Relaxed structures from a DFT study of Ni on Mg's site in MgZnSe2 (P-4m2)

They can include metastable forms and reference structures, such as a clean host or a free molecule. Learned potentials proposed many of the starting structures, and made any amorphous part.

A periodic cell (Mg11NiSe24Zn12, atomic moments summing to 1.8 μB), relaxed in r2SCAN+rVV10:
48
Lattice="-4.0806 -8.1612 -5.8158 4.0806 -8.1612 5.8158 -8.1612 4.0806 5.8158" pbc="T T T"
Zn -2.051 -10.169 -2.923
Zn -6.093 -6.145 -2.922
Se -2.042 -12.232 -1.541
Se -6.118 -8.165 -1.516
Se -2.041 -8.165 -1.491
Se -6.154 -4.103 -1.533
Se -2.063 -4.082 -1.529
Mg -4.074 -12.238 0.001
Mg -4.091 -8.184 0.034
Mg -8.216 -4.092 0.005
Mg -4.111 -4.086 -0.003
Se 0.031 -1.898 1.431
Se 0.049 -14.387 1.493
Se -0.006 -10.233 1.514
Se -8.158 -6.127 1.532
Se -4.076 -6.123 1.532
Se 0.016 -6.092 1.512
Se -8.156 -2.043 1.519
Se -4.069 -2.037 1.513
Se -4.107 -10.227 1.572
Zn -2.033 -10.216 2.912
Zn -6.117 -6.126 2.913
Zn -2.022 -6.117 2.893
Zn -10.183 -2.053 2.925
Zn -6.114 -2.044 2.893
Zn -2.001 -2.002 2.861
Zn -6.162 -10.242 2.958
Se -2.005 -4.053 4.246
Se -6.106 -8.171 4.294
Se -1.992 -8.16 4.274
Se 2.097 -8.19 4.275
Se -6.116 -4.08 4.284
Se -6.127 -0.001 4.276
Se -6.268 -12.256 4.408
Mg -8.152 -8.213 5.808
Mg -4.044 -8.174 5.795
Mg 0.044 -8.148 5.818
Ni 3.966 -8.11 5.801
Mg -8.146 -4.083 5.828
Mg -4.053 -4.071 5.778
Mg -4.092 0.005 5.809
Mg -8.167 0.057 5.801
Se -4.071 -6.12 7.303
Se -4.075 -2.043 7.326
Se -0.008 -6.107 7.363
Zn -6.111 -6.144 8.687
Zn -2.073 -6.096 8.746
Zn -6.107 -2.041 8.714

A periodic cell (Mg11NiSe24Zn12, charge +2, atomic moments summing to 1.7 μB), relaxed in r2SCAN+rVV10:
48
Lattice="-4.0806 -8.1612 -5.8158 4.0806 -8.1612 5.8158 -8.1612 4.0806 5.8158" pbc="T T T"
Zn -6.173 -6.16 -2.908
Se -6.153 -4.115 -1.558
Se -2.089 -4.114 -1.563
Se -2.058 -12.192 -1.543
Se -6.114 -8.167 -1.53
Se -2.052 -8.161 -1.496
Mg -4.099 -12.207 0.004
Mg -4.101 -8.19 0.047
Mg -8.178 -4.112 0.011
Mg -4.123 -4.112 -0.002
Se -0.028 -14.442 1.423
Se 0.009 -1.876 1.413
Se -8.145 -6.149 1.531
Se -4.073 -6.134 1.537
Se 0.037 -6.087 1.543
Se -8.166 -2.052 1.507
Se -4.09 -2.046 1.488
Se -4.1 -10.224 1.598
Se 0.01 -10.21 1.562
Zn -6.158 -10.167 2.927
Zn -2.036 -10.197 2.939
Zn -10.158 -6.061 2.894
Zn -6.102 -6.132 2.913
Zn -2.029 -6.107 2.89
Zn -10.179 -2.1 2.889
Zn -6.123 -2.072 2.886
Zn -2.081 -1.985 2.87
Se -2 -4.035 4.219
Se -6.098 -8.165 4.325
Se -1.966 -8.138 4.277
Se -6.121 -4.09 4.283
Se -6.125 -0.027 4.278
Se -6.291 -12.267 4.396
Se 2.198 -8.144 4.384
Mg -8.163 -8.158 5.79
Mg -4.017 -8.164 5.802
Mg -8.143 -4.076 5.825
Mg -4.045 -4.063 5.754
Mg -8.184 0.008 5.755
Mg -4.082 -0.018 5.804
Mg 0.032 -8.131 5.857
Se -4.079 -6.098 7.321
Se -0.042 -6.08 7.361
Se -4.072 -2.058 7.352
Zn -6.082 -6.157 8.701
Zn -2.088 -6.171 8.717
Zn -6.086 -1.986 8.719
Ni -4.084 -4.078 11.625

A periodic cell (Mg11NiSe24Zn12, charge +4), relaxed in r2SCAN+rVV10:
48
Lattice="-4.0806 -8.1612 -5.8158 4.0806 -8.1612 5.8158 -8.1612 4.0806 5.8158" pbc="T T T"
Zn -6.193 -6.169 -2.89
Se -6.085 -8.171 -1.554
Se -6.14 -4.119 -1.574
Se -2.064 -12.196 -1.525
Se -2.053 -8.168 -1.499
Se -2.08 -4.133 -1.542
Mg -4.102 -12.184 0.027
Mg -8.133 -4.102 0.038
Mg -4.12 -4.138 0
Ni -0.008 -0.003 0.002
Mg -4.095 -8.198 0.055
Se 0.015 -14.499 1.393
Se 0.025 -1.81 1.401
Se -8.126 -6.158 1.522
Se -4.085 -2.062 1.485
Se -8.145 -2.042 1.512
Se -4.095 -10.216 1.648
Se 0.031 -10.21 1.589
Se -4.067 -6.148 1.558
Se 0.044 -6.103 1.571
Zn -6.16 -10.096 2.937
Zn -10.086 -6.069 2.93
Zn -6.088 -6.11 2.929
Zn -2.023 -6.11 2.899
Zn -10.122 -2.106 2.909
Zn -6.106 -2.059 2.905
Zn -2.098 -1.995 2.874
Zn -2.014 -10.184 2.953
Se -1.983 -4.029 4.212
Se -1.936 -8.13 4.289
Se -6.113 -4.078 4.288
Se -6.099 -0.029 4.309
Se -6.351 -12.24 4.449
Se 2.264 -8.153 4.411
Se -6.078 -8.134 4.353
Mg -8.158 -8.138 5.793
Mg -3.986 -8.145 5.825
Mg -8.135 -4.08 5.831
Mg -4.032 -4.061 5.756
Mg -8.169 -0.021 5.766
Mg -4.051 -0.033 5.813
Mg 0.037 -8.119 5.9
Se -4.056 -6.075 7.359
Se -0.04 -6.061 7.378
Se -4.058 -2.067 7.378
Zn -6.062 -6.21 8.705
Zn -2.084 -6.211 8.743
Zn -6.074 -1.952 8.712

A periodic cell (Mg11NiSe24Zn12, charge +4, atomic moments summing to 1.6 μB), relaxed in r2SCAN+rVV10:
48
Lattice="-4.0806 -8.1612 -5.8158 4.0806 -8.1612 5.8158 -8.1612 4.0806 5.8158" pbc="T T T"
Zn -6.174 -6.169 -2.906
Se -6.169 -4.125 -1.558
Se -2.085 -4.128 -1.561
Se -2.065 -12.202 -1.536
Se -6.105 -8.176 -1.532
Se -2.044 -8.173 -1.506
Mg -4.108 -12.19 -0.009
Mg -4.084 -8.198 0.027
Mg -8.202 -4.106 0.01
Mg -4.124 -4.13 -0.026
Se -0.01 -14.483 1.43
Se -0.007 -1.842 1.412
Se -8.156 -6.151 1.518
Se -4.099 -2.056 1.495
Se -8.166 -2.045 1.49
Se 0.015 -10.22 1.575
Se -4.074 -6.145 1.572
Se 0.042 -6.088 1.553
Se -4.099 -10.218 1.651
Zn -2.014 -10.192 2.944
Zn -6.183 -10.132 2.932
Zn -10.137 -6.074 2.908
Zn -6.121 -6.119 2.912
Zn -2.012 -6.112 2.887
Zn -10.141 -2.104 2.905
Zn -6.137 -2.065 2.883
Zn -2.096 -1.992 2.864
Se -2.015 -4.031 4.218
Se -6.094 -8.144 4.325
Se -1.932 -8.137 4.29
Se -6.137 -4.079 4.267
Se -6.125 -0.02 4.267
Se -6.359 -12.25 4.391
Se 2.254 -8.155 4.369
Mg -4.069 -4.062 5.75
Mg -8.163 -8.162 5.792
Mg -4.002 -8.151 5.796
Ni 4.061 -8.159 5.82
Mg -8.142 -4.082 5.835
Mg -8.182 0.003 5.755
Mg -4.088 -0.017 5.791
Mg 0.078 -8.123 5.861
Se -4.083 -6.09 7.318
Se -4.066 -2.053 7.343
Se -0.042 -6.064 7.385
Zn -6.083 -6.198 8.691
Zn -2.113 -6.178 8.709
Zn -6.073 -1.961 8.695

A periodic cell (Mg11NiSe24Zn12, charge -2), relaxed in r2SCAN+rVV10:
48
Lattice="-4.0806 -8.1612 -5.8158 4.0806 -8.1612 5.8158 -8.1612 4.0806 5.8158" pbc="T T T"
Zn -2.143 -10.196 -2.957
Zn -6.018 -6.109 -2.97
Zn -2.145 -6.091 -2.958
Se -2.031 -12.242 -1.537
Se -6.123 -8.149 -1.526
Se -2.045 -8.144 -1.535
Se -6.135 -4.066 -1.516
Se -2.048 -4.051 -1.527
Mg -4.055 -12.254 0.002
Mg -0.004 -12.316 0.033
Mg -8.165 -8.153 0.006
Mg -4.08 -8.164 -0.014
Mg -0.017 -8.15 0.001
Mg -8.241 -4.067 -0.034
Mg -4.083 -4.047 -0.002
Mg -0.017 -3.977 0.035
Se 0.005 -14.429 1.406
Se 0.006 -1.858 1.401
Se -4.088 -10.201 1.53
Se 0.006 -10.203 1.518
Se -8.174 -6.103 1.528
Se -4.087 -6.112 1.523
Se -0.003 -6.095 1.514
Se -8.175 -2.038 1.535
Se -4.071 -2.02 1.546
Zn -1.927 -2.02 2.848
Zn -2.032 -10.2 2.9
Zn -6.14 -6.12 2.911
Zn -2.03 -6.124 2.906
Zn -6.129 -2.012 2.909
Zn -6.131 -10.298 2.98
Zn 2.038 -10.092 2.985
Zn 2.035 -6.208 2.977
Se -6.118 -8.161 4.294
Se -2.02 -8.157 4.308
Se -6.113 -4.07 4.301
Se -2.029 -4.076 4.288
Se -6.132 0.022 4.3
Se -6.281 -12.235 4.422
Se 2.197 -8.148 4.416
Ni -8.163 -12.225 5.811
Mg -4.079 -8.149 5.835
Mg 0.094 -8.143 5.802
Mg -4.063 -4.075 5.837
Se -4.077 -6.11 7.359
Se 0.014 -6.114 7.363
Se -4.081 -2.032 7.351
Zn -2.028 -6.012 8.791

A periodic cell (Mg11NiSe24Zn12, charge -1, atomic moments summing to 1 μB), relaxed in r2SCAN+rVV10:
48
Lattice="-4.0806 -8.1612 -5.8158 4.0806 -8.1612 5.8158 -8.1612 4.0806 5.8158" pbc="T T T"
Zn -2.091 -10.19 -2.957
Zn -6.065 -6.132 -2.961
Zn -2.093 -6.133 -2.96
Se -2.032 -12.241 -1.555
Se -2.046 -4.08 -1.557
Se -6.124 -8.156 -1.523
Se -2.033 -8.161 -1.527
Se -6.125 -4.093 -1.537
Mg -4.057 -12.251 -0.013
Mg -4.078 -8.172 -0.006
Mg -8.206 -4.086 -0.032
Mg -4.078 -4.072 -0.015
Mg -0.009 -3.998 -0.004
Se -0.001 -14.423 1.441
Se 0.005 -1.894 1.436
Se -4.073 -10.214 1.528
Se 0.014 -10.23 1.505
Se -8.159 -6.117 1.521
Se -4.073 -6.121 1.518
Se 0.014 -6.091 1.502
Se -8.161 -2.048 1.513
Se -4.069 -2.037 1.523
Zn -6.125 -10.28 2.928
Zn -2.018 -10.212 2.899
Zn 2.053 -6.172 2.927
Zn -6.121 -6.135 2.903
Zn -2.017 -6.122 2.893
Zn -6.121 -2.035 2.894
Zn -1.972 -2.011 2.858
Se -6.11 -8.184 4.277
Se -2.007 -8.162 4.28
Se 2.123 -8.16 4.339
Se -6.112 -4.084 4.283
Se -2.014 -4.068 4.261
Se -6.126 0.009 4.276
Se -6.211 -12.249 4.358
Mg -8.157 -8.242 5.816
Mg -4.062 -8.166 5.803
Mg 0.065 -8.155 5.803
Mg -8.157 -4.081 5.816
Mg -4.054 -4.081 5.797
Mg -4.089 0.002 5.811
Se -4.069 -6.12 7.321
Se 0.005 -6.117 7.341
Se -4.074 -2.046 7.325
Zn -6.105 -6.065 8.74
Zn -2.036 -6.059 8.745
Ni -4.098 -4.075 11.597

A periodic cell (Mg11NiSe24Zn12, charge +1, atomic moments summing to 2.4 μB), relaxed in r2SCAN+rVV10:
48
Lattice="-4.0806 -8.1612 -5.8158 4.0806 -8.1612 5.8158 -8.1612 4.0806 5.8158" pbc="T T T"
Zn -6.152 -6.157 -2.926
Se -6.15 -4.113 -1.558
Se -2.078 -4.119 -1.555
Se -2.056 -12.204 -1.541
Se -6.115 -8.165 -1.532
Se -2.052 -8.168 -1.512
Mg -4.092 -12.218 0.001
Mg -4.095 -8.182 0.031
Mg -8.18 -4.096 0.008
Mg -4.116 -4.104 -0.009
Ni -0.004 0 0
Se -0.015 -14.41 1.418
Se -0.004 -1.911 1.413
Se -8.153 -6.134 1.517
Se -4.074 -6.13 1.53
Se 0.038 -6.106 1.545
Se -8.161 -2.043 1.507
Se -4.088 -2.05 1.502
Se -4.102 -10.218 1.578
Se 0.019 -10.21 1.552
Zn -6.156 -10.176 2.936
Zn -2.034 -10.205 2.918
Zn -10.182 -6.08 2.884
Zn -6.111 -6.121 2.909
Zn -2.027 -6.118 2.894
Zn -10.192 -2.089 2.881
Zn -6.123 -2.054 2.896
Zn -2.059 -2.004 2.876
Se -2.012 -4.051 4.239
Se -6.098 -8.151 4.308
Se -1.98 -8.154 4.282
Se -6.121 -4.082 4.283
Se -6.123 -0.013 4.285
Se -6.271 -12.241 4.388
Se 2.178 -8.156 4.383
Mg -8.157 -8.156 5.789
Mg -4.033 -8.158 5.805
Mg -8.149 -4.079 5.821
Mg -4.058 -4.069 5.774
Mg -8.178 -0.003 5.775
Mg -4.082 -0.009 5.808
Mg 0.027 -8.141 5.855
Se -4.079 -6.104 7.326
Se -4.069 -2.05 7.338
Se -0.042 -6.087 7.363
Zn -6.086 -6.146 8.728
Zn -2.09 -6.139 8.743
Zn -6.076 -2.01 8.733

A periodic cell (Mg11NiSe24Zn12, charge +3, atomic moments summing to 1 μB), relaxed in r2SCAN+rVV10:
48
Lattice="-4.0806 -8.1612 -5.8158 4.0806 -8.1612 5.8158 -8.1612 4.0806 5.8158" pbc="T T T"
Zn -6.182 -6.174 -2.893
Se -6.162 -4.127 -1.56
Se -2.093 -4.131 -1.562
Se -2.07 -12.205 -1.538
Se -6.105 -8.181 -1.538
Se -2.056 -8.171 -1.498
Mg -4.113 -12.206 0.011
Mg -8.186 -4.113 0.014
Mg -4.131 -4.133 -0.001
Ni -0.007 -0.006 0.001
Mg -4.101 -8.201 0.054
Se -0.013 -14.471 1.42
Se -0.008 -1.867 1.407
Se -8.158 -6.154 1.527
Se -4.074 -6.148 1.546
Se 0.042 -6.099 1.547
Se -8.166 -2.051 1.499
Se -4.097 -2.059 1.482
Se -4.098 -10.229 1.614
Se 0.014 -10.227 1.572
Zn -2.031 -10.209 2.948
Zn -6.158 -10.134 2.923
Zn -10.148 -6.069 2.911
Zn -6.104 -6.121 2.912
Zn -2.022 -6.115 2.892
Zn -10.151 -2.108 2.904
Zn -6.124 -2.07 2.889
Zn -2.102 -2.003 2.882
Se -2.008 -4.045 4.213
Se -6.093 -8.152 4.326
Se -1.939 -8.147 4.269
Se -6.132 -4.084 4.275
Se -6.124 -0.022 4.275
Se -6.339 -12.254 4.392
Se 2.24 -8.16 4.373
Mg -8.163 -8.163 5.785
Mg -3.995 -8.163 5.794
Mg -8.145 -4.092 5.831
Mg -4.055 -4.067 5.751
Mg -8.186 -0.008 5.751
Mg -4.078 -0.017 5.794
Mg 0.055 -8.136 5.87
Se -4.077 -6.102 7.318
Se -4.062 -2.056 7.346
Se -0.038 -6.083 7.363
Zn -6.077 -6.193 8.695
Zn -2.094 -6.184 8.708
Zn -6.071 -1.97 8.699

A periodic cell (Mg23NiSe48Zn24, atomic moments summing to 1.8 μB), relaxed in r2SCAN+rVV10:
96
Lattice="0 8.1612 11.6317 8.1612 -12.2419 0 8.1612 12.2419 0" pbc="T T T"
Mg 8.162 -8.224 0.014
Mg 4.073 -4.073 0.004
Mg 8.156 -4.096 0.009
Mg 4.013 0.005 0.019
Mg 8.147 0.006 0.002
Mg 4.074 4.081 0.009
Mg 8.158 4.111 0.013
Mg 12.243 4.081 0.003
Se 8.206 -10.325 1.491
Se 8.159 -6.157 1.524
Se 4.082 -2.037 1.533
Se 8.163 -2.044 1.524
Se 12.251 -2.031 1.522
Se 4.089 2.046 1.539
Se 12.259 2.035 1.523
Se 8.164 2.056 1.529
Se 4.08 6.129 1.522
Se 12.238 6.124 1.524
Se 8.155 6.181 1.519
Se 8.174 10.361 1.454
Zn 6.119 -6.124 2.902
Zn 10.202 -6.124 2.903
Zn 6.123 -2.037 2.908
Zn 10.207 -2.035 2.9
Zn 2.052 2.025 2.915
Zn 6.125 2.048 2.918
Zn 10.21 2.044 2.906
Zn 14.315 2.012 2.888
Zn 6.119 6.14 2.906
Zn 10.195 6.139 2.902
Zn 6.151 10.244 2.876
Zn 10.184 10.243 2.883
Se 6.117 -4.082 4.286
Se 10.199 -4.078 4.28
Se 2.043 0.002 4.314
Se 6.122 0.002 4.297
Se 10.204 0.002 4.289
Se 14.277 0.001 4.311
Se 2.038 4.076 4.283
Se 6.113 4.1 4.299
Se 10.193 4.093 4.284
Se 14.297 4.063 4.268
Se 6.133 8.195 4.269
Se 10.177 8.193 4.266
Mg 8.157 -4.078 5.809
Mg 4.087 0.001 5.834
Mg 8.164 0.003 5.82
Mg 12.229 -0.022 5.84
Mg 0.002 4.076 5.814
Mg 4.068 4.106 5.835
Mg 8.157 4.092 5.824
Mg 12.245 4.075 5.802
Mg 4.083 8.174 5.808
Mg 8.155 8.172 5.819
Mg 12.224 8.169 5.801
Mg 8.159 12.239 5.836
Se 8.153 -6.119 7.338
Se 8.158 -2.043 7.346
Se 8.159 2.044 7.347
Se 12.241 2.039 7.343
Se 12.231 6.122 7.328
Se 4.083 2.051 7.351
Se 8.15 6.135 7.354
Se 4.049 6.156 7.377
Se 4.049 10.177 7.386
Se 8.147 10.198 7.365
Se 12.238 10.193 7.356
Se 8.159 14.286 7.352
Zn 6.124 -2.054 8.728
Zn 6.123 2.035 8.735
Zn 10.2 2.038 8.729
Zn 6.107 6.127 8.74
Zn 10.2 6.123 8.73
Zn 14.275 6.111 8.708
Zn 6.104 10.197 8.749
Zn 10.196 10.202 8.739
Zn 6.118 14.282 8.731
Zn 10.201 14.286 8.732
Zn 10.161 -2.071 8.78
Zn 1.996 6.156 8.77
Se 6.126 -0.015 10.112
Se 10.194 0 10.117
Se 2.034 4.086 10.109
Se 6.117 4.079 10.113
Se 10.194 4.079 10.109
Se 14.277 4.087 10.104
Se 14.332 8.138 10.113
Se 6.077 8.159 10.133
Se 10.205 8.161 10.117
Se 6.116 12.246 10.118
Se 10.199 12.247 10.115
Se 1.888 8.166 10.227
Mg 12.237 4.091 11.629
Mg 12.269 8.162 11.624
Ni 16.206 8.205 11.617
Mg 8.155 16.406 11.63

A periodic cell (Mg23NiSe48Zn24, charge -1, atomic moments summing to 1 μB), relaxed in r2SCAN+rVV10:
96
Lattice="0 8.1612 11.6317 8.1612 -12.2419 0 8.1612 12.2419 0" pbc="T T T"
Mg 8.157 -8.266 0.014
Mg 8.155 -4.102 0
Mg 12.249 -4.065 0
Mg 8.157 4.103 0.003
Mg 8.157 8.269 0.015
Se 8.155 -10.351 1.461
Se 8.16 -6.163 1.505
Se 4.075 -2.037 1.53
Se 8.161 -2.049 1.517
Se 12.251 -2.034 1.533
Se 4.073 2.038 1.532
Se 12.246 2.04 1.536
Se 8.16 2.052 1.523
Se 4.078 6.12 1.515
Se 12.24 6.121 1.517
Se 8.159 6.165 1.507
Se 8.164 10.358 1.458
Zn 6.123 -6.128 2.9
Zn 10.196 -6.132 2.901
Zn 6.113 -2.039 2.895
Zn 10.209 -2.04 2.896
Zn 1.978 2.018 2.866
Zn 6.111 2.041 2.899
Zn 10.206 2.041 2.903
Zn 14.339 2.026 2.874
Zn 6.123 6.133 2.9
Zn 10.196 6.135 2.9
Zn 6.186 10.226 2.871
Zn 10.143 10.224 2.867
Se 6.121 -4.083 4.281
Se 10.198 -4.085 4.281
Se 2.045 0 4.301
Se 6.121 0 4.287
Se 10.196 -0.001 4.288
Se 14.272 0.003 4.303
Se 2.033 4.066 4.276
Se 6.119 4.087 4.285
Se 10.196 4.089 4.285
Se 14.284 4.077 4.282
Se 6.126 8.172 4.28
Se 10.196 8.176 4.279
Mg 8.16 -8.151 5.814
Mg 8.158 -4.084 5.821
Mg 4.074 -0.003 5.815
Mg 8.157 -0.013 5.818
Mg 12.241 -0.008 5.818
Mg 4.068 4.085 5.809
Mg 8.157 4.084 5.816
Mg 12.246 4.083 5.811
Mg 4.087 8.165 5.809
Mg 8.16 8.166 5.812
Mg 12.234 8.165 5.813
Mg 8.16 12.245 5.811
Se 8.16 -6.124 7.338
Se 8.162 -2.042 7.335
Se 4.079 2.044 7.342
Se 8.159 2.039 7.335
Se 12.238 2.04 7.342
Se 4.077 6.123 7.336
Se 8.164 6.124 7.347
Se 12.245 6.12 7.337
Se 4.073 10.198 7.346
Se 12.243 10.204 7.343
Se 8.159 14.286 7.343
Se 8.163 10.203 7.351
Zn 6.12 2.029 8.726
Zn 10.197 2.027 8.728
Zn 6.114 6.127 8.722
Zn 10.211 6.124 8.728
Zn 6.113 10.192 8.727
Zn 10.209 10.194 8.732
Zn 6.119 14.295 8.731
Zn 10.198 14.298 8.731
Zn 6.13 -2.104 8.75
Zn 10.19 -2.113 8.76
Zn 2.033 6.189 8.754
Zn 14.291 6.192 8.753
Se 6.122 -0.014 10.094
Se 10.192 -0.013 10.096
Se 2.034 4.096 10.098
Se 6.114 4.079 10.103
Se 10.199 4.076 10.107
Se 14.283 4.099 10.096
Se 6.105 8.158 10.124
Se 10.216 8.158 10.125
Se 6.115 12.242 10.106
Se 10.201 12.246 10.108
Se 1.94 8.156 10.175
Se 14.37 8.167 10.17
Ni 8.149 -4.074 11.609
Mg 4.064 4.095 11.629
Mg 4.006 8.161 11.617
Mg 8.161 8.164 11.63
Mg 12.312 8.165 11.623
Mg 4.063 12.227 11.628
Mg 12.252 12.229 11.63

A periodic cell (Mg23NiSe48Zn24, charge +1, atomic moments summing to 2.4 μB), relaxed in r2SCAN+rVV10:
96
Lattice="0 8.1612 11.6317 8.1612 -12.2419 0 8.1612 12.2419 0" pbc="T T T"
Mg 8.155 -4.094 0.002
Mg 12.222 -4.083 0.001
Mg 4.046 0.004 0.015
Mg 8.158 0.009 0.007
Mg 12.269 0.007 0.022
Ni 16.31 0.001 0.014
Mg 4.088 4.093 0.003
Mg 8.158 4.11 0.013
Mg 12.229 4.096 0.004
Se 8.159 -10.349 1.442
Se 8.161 10.351 1.44
Se 8.16 -6.16 1.516
Se 4.085 -2.039 1.518
Se 8.161 -2.046 1.522
Se 12.236 -2.038 1.521
Se 4.085 2.046 1.522
Se 8.158 2.06 1.534
Se 12.23 2.05 1.525
Se 4.079 6.127 1.531
Se 12.24 6.128 1.533
Se 8.158 6.176 1.528
Zn 6.123 -6.123 2.899
Zn 10.198 -6.123 2.9
Zn 6.129 -2.037 2.91
Zn 10.191 -2.037 2.913
Zn 2.062 2.003 2.889
Zn 6.123 2.047 2.924
Zn 14.256 2.005 2.891
Zn 10.189 2.05 2.928
Zn 6.117 6.132 2.908
Zn 10.2 6.133 2.906
Zn 6.1 10.239 2.889
Zn 10.223 10.239 2.888
Se 6.115 -4.084 4.283
Se 10.204 -4.084 4.284
Se 2.038 -0.004 4.302
Se 6.113 -0.001 4.295
Se 10.202 0 4.296
Se 14.276 -0.002 4.303
Se 2.017 4.055 4.255
Se 6.106 4.099 4.298
Se 10.205 4.101 4.299
Se 14.296 4.057 4.256
Se 6.132 8.195 4.266
Se 10.184 8.198 4.263
Mg 8.158 -4.077 5.802
Mg 4.091 -0.007 5.842
Mg 8.158 0.012 5.814
Mg 12.223 -0.011 5.842
Mg 4.052 4.091 5.816
Mg 8.154 4.095 5.82
Mg 12.258 4.09 5.816
Mg 16.317 4.069 5.806
Mg 4.083 8.174 5.81
Mg 8.157 8.179 5.817
Mg 12.235 8.177 5.807
Mg 8.155 12.242 5.835
Se 8.157 -6.116 7.337
Se 8.161 -2.044 7.342
Se 4.074 2.049 7.342
Se 8.159 2.046 7.34
Se 12.244 2.048 7.342
Se 8.159 6.138 7.346
Se 8.159 14.291 7.346
Se 4.048 6.144 7.365
Se 12.264 6.146 7.362
Se 4.056 10.182 7.386
Se 8.161 10.204 7.361
Se 12.262 10.185 7.385
Zn 6.156 -2.015 8.745
Zn 10.165 -2.021 8.748
Zn 6.12 2.053 8.713
Zn 10.199 2.053 8.713
Zn 2.002 6.11 8.745
Zn 6.116 6.126 8.724
Zn 10.201 6.127 8.731
Zn 14.309 6.109 8.739
Zn 6.12 10.203 8.745
Zn 10.2 10.204 8.748
Zn 6.119 14.28 8.721
Zn 10.199 14.28 8.721
Se 6.113 0.009 10.113
Se 10.206 0.008 10.112
Se 2.042 4.084 10.113
Se 6.12 4.083 10.1
Se 10.193 4.082 10.102
Se 14.268 4.086 10.111
Se 6.09 8.16 10.12
Se 10.227 8.162 10.123
Se 6.124 12.251 10.111
Se 10.195 12.252 10.113
Se 1.874 8.163 10.209
Se 14.433 8.167 10.203
Mg 8.16 -0.031 11.612
Mg 4.088 4.077 11.63
Mg 8.155 16.361 11.608

A periodic cell (Mg11NiSe24Zn12, charge +1, net moment 3 μB), relaxed in HSE06:
48
Lattice="-4.0806 -8.1612 -5.8158 4.0806 -8.1612 5.8158 -8.1612 4.0806 5.8158" pbc="T T T"
Zn -6.152 -6.157 -2.924
Se -6.149 -4.113 -1.552
Se -2.057 -12.204 -1.535
Se -6.115 -8.165 -1.526
Se -2.052 -8.168 -1.506
Se -2.078 -4.12 -1.549
Mg -4.093 -12.218 0.001
Mg -4.096 -8.183 0.031
Mg -8.179 -4.096 0.008
Mg -4.117 -4.104 -0.009
Ni -0.004 0 0
Se -0.017 -14.41 1.413
Se -0.005 -1.911 1.409
Se 0.017 -10.21 1.548
Se -8.154 -6.135 1.511
Se -4.073 -6.13 1.525
Se 0.036 -6.106 1.54
Se -4.087 -2.05 1.497
Se -8.162 -2.043 1.501
Se -4.101 -10.218 1.572
Zn -6.156 -10.175 2.934
Zn -2.034 -10.205 2.92
Zn -10.182 -6.08 2.884
Zn -6.111 -6.12 2.908
Zn -2.027 -6.118 2.896
Zn -10.192 -2.09 2.881
Zn -6.122 -2.053 2.895
Zn -2.06 -2.004 2.878
Se -2.011 -4.051 4.244
Se -6.097 -8.151 4.312
Se -1.979 -8.154 4.287
Se -6.12 -4.081 4.287
Se -6.122 -0.012 4.289
Se -6.27 -12.24 4.393
Se 2.178 -8.156 4.388
Mg -8.156 -8.155 5.789
Mg -4.032 -8.158 5.805
Mg -8.149 -4.079 5.821
Mg -4.057 -4.069 5.773
Mg -8.178 -0.003 5.775
Mg -4.081 -0.01 5.808
Mg 0.026 -8.142 5.855
Se -4.08 -6.104 7.32
Se -4.07 -2.051 7.333
Se -0.041 -6.088 7.357
Zn -6.087 -6.146 8.728
Zn -2.09 -6.138 8.742
Zn -6.077 -2.01 8.733

A periodic cell (Mg11NiSe24Zn12, net moment 2 μB), relaxed in HSE06:
48
Lattice="-4.0806 -8.1612 -5.8158 4.0806 -8.1612 5.8158 -8.1612 4.0806 5.8158" pbc="T T T"
Zn -6.099 -6.137 -2.923
Se -2.042 -12.232 -1.537
Se -6.113 -8.165 -1.52
Se -2.04 -8.169 -1.492
Se -6.15 -4.099 -1.519
Se -2.05 -4.091 -1.533
Mg -4.071 -12.242 0.002
Mg -4.089 -8.182 0.028
Mg -8.215 -4.09 0
Mg -4.097 -4.085 -0.007
Se 0.023 -1.911 1.443
Se 0.037 -14.371 1.494
Se -0.006 -10.23 1.506
Se -8.155 -6.127 1.522
Se -4.075 -6.122 1.524
Se 0.014 -6.091 1.499
Se -8.148 -2.045 1.517
Se -4.07 -2.036 1.506
Se -4.103 -10.224 1.554
Zn -2.037 -10.215 2.911
Zn -10.208 -6.093 2.89
Zn -6.117 -6.129 2.912
Zn -2.021 -6.114 2.895
Zn -10.182 -2.063 2.916
Zn -6.109 -2.039 2.901
Zn -2.005 -2.013 2.866
Zn -6.151 -10.234 2.951
Se -6.112 -8.169 4.304
Se -2.011 -8.159 4.283
Se 2.08 -8.184 4.275
Se -6.114 -4.082 4.29
Se -2.01 -4.058 4.264
Se -6.124 0.001 4.292
Se -6.255 -12.248 4.39
Mg -8.159 -8.208 5.809
Mg -4.055 -8.169 5.805
Mg 0.03 -8.149 5.814
Ni 3.979 -8.114 5.801
Mg -8.147 -4.082 5.824
Mg -4.056 -4.072 5.785
Mg -4.083 -0.001 5.811
Mg -8.167 0.058 5.806
Se -4.07 -6.115 7.312
Se -4.074 -2.047 7.328
Se -0.01 -6.112 7.353
Zn -6.115 -6.146 8.69
Zn -6.111 -2.037 8.712
Zn -2.067 -6.097 8.752
